When Ru(cyclo[C(CH2CH3)CCHCHCH]) adsorbed on Ru(10-15) is calculated with rev-vdW-DF2 (remark: this method missed its lab check), the formation energy referenced to solid Ru and gas-phase CH4 and H2 is 5.12 eV.